DFT results

Within r2SCAN+rVV10, a 6-atom Rh cluster on α-cristobalite SiO2(101) with 4.9 single silanols per nm² (lowest form found, unreacted with the surface) (remark: this method missed its lab check; may include a change of the surface itself; rests on an intact structure that is metastable against reacting with the surface) is found to have an energy to remove one atom from the cluster as an isolated adatom of 2.94 eV, an energy cost of dividing into two surface-bound clusters with 4 and 2 atoms of 4.01 eV and an energy cost of dividing into two surface-bound clusters with 3 and 3 atoms of 4.14 eV.
Within PBEsol, Pd_5/hydroxylated α-Al2O3(0001) with 15.3 μ-OH per nm² (lowest form found, unreacted with the surface) (remark: the same calculation in r2SCAN+rVV10 missed its lab check; may include a change of the surface itself) is found to have an energy to remove one atom from the cluster as an isolated adatom of 1.53 eV.
a 4-atom W cluster on TiN(111), with a full layer of O in the places of the next N, and H on one O in three (lowest form found, unreacted with the surface) was studied in PBEsol (remark: the same calculation in r2SCAN+rVV10 missed its lab check; a much lower form may have been missed; rests on an intact structure that is metastable against reacting with the surface; the program warned about an electronic state; an idealized termination), where its energy to remove one atom from the cluster as an isolated adatom equals 2.85 eV.